Simulation summary

According to PBEsol, neutral B at an interstitial site (B_i) in RuIr6Ga (P4/mmm, no. 123) (32-atom host supercell, chemical potentials taken from the elemental phases) has a formation energy of 0.41 eV.
At the r2SCAN level, neutral O at an interstitial site (O_i) in RuRh7 (Fm-3m, no. 225) (32-atom cell, Rh-rich growth conditions) shows a formation energy of 0.91 eV.
At the PBEsol level, a neutral Zn antisite on the Br site (Zn_Br) in RbZn2BO3Br2 (R32, no. 155) (36-atom host supercell, chemical potentials taken from the elemental phases) shows a formation energy of 4.60 eV.
According to HSE06+D3(BJ), neutral H at an interstitial site (H_i) in Y2GeCl2 (R-3m, no. 166) (35-atom host supercell, chemical potentials taken from the elemental phases) (remark: doubtful: it includes the strain energy of another functional's geometry) has a formation energy of 0.35 eV.
At the PBEsol level, a neutral Pd vacancy (V_Pd) (next to 6 Bi) in BaPd2Bi3 (R-3m, no. 166) (24-atom host supercell, chemical potentials taken from the elemental phases) shows a formation energy of 1.37 eV.
According to PBEsol, a neutral S vacancy (site 2 of 2) in ZnGa2S2Te2 (P1) (35-atom cell, from the pure elements) has a formation energy of 2.53 eV.
According to r2SCAN, a neutral Ni antisite on the Rh site (Ni_Rh) in Nb6RhNi (Pm-3, no. 200) (32-atom host supercell, chemical potentials taken from the elemental phases) has a formation energy of 1.07 eV.
At the HSE06 level, a neutral O vacancy (V_O) (next to 1 La and 3 Y) in LaYCN2O2 (P3m1, no. 156) (28-atom host supercell, chemical potentials taken from the elemental phases) (remark: doubtful: it includes the strain energy of another functional's geometry) shows a formation energy of 6.71 eV.
According to PET-OMAD-S (machine-learned potential), a neutral Sb antisite on the Se site (Sb_Se) in a sheet of SbSe2 (48-atom cell, Se-rich growth conditions) has a formation energy of 0.50 eV.
At the PBEsol level, a neutral Cu antisite on the Sn site (Cu_Sn) in CuSnBiSe3 (P21/m, no. 11) (24-atom host supercell, chemical potentials taken from the elemental phases) (remark: doubtful) shows a formation energy of 1.35 eV.
According to r²SCAN+rVV10, neutral He at an interstitial site (He_i) in MnAu2 (Pnma, no. 62) (24-atom cell, Au-rich growth conditions) (remark: doubtful: it includes the strain energy of another functional's geometry) has a formation energy of 2.89 eV.
At the r²SCAN+SOC level, a neutral Hf vacancy (V_Hf) in HfTa3Si2 (Fmm2, no. 42) (36-atom host supercell, chemical potentials taken from the elemental phases) (remark: doubtful: it includes the strain energy of another functional's geometry) shows a formation energy of 3.69 eV.